At the HSE06-D3(BJ)//r²SCAN+rVV10 level, the reaction ZrCl3* + F* → Zr vacancy + ZrFCl3(g) at a top Zr atom (originally bonded to 6 F) on (-111) surface of β-ZrF4 (1.80 nm² cell) (remark: not checked against measurements; a state may be metastable) shows a desorption energy of the etch product of 1.94 eV.

At the r²SCAN+rVV10 level, Ruddlesden-Popper Sr3Ti2O7 with 2 Al for Ti and 1 O vacancy in 2 formula units (lowest arrangement found, stress-free, space group Cmmm) (remark: not checked against measurements) shows a calculated band gap of 3.0 eV.